Computed values

Crystal	Space group	Functional	Result
MgB4	Pnma	HSE06	calculated min. direct gap 1.11 eV
CaHf3N4(0001) surface	P6_3/mmc	RPBE	DFT-RPBE adsorption energy E_ads of H -0.87 eV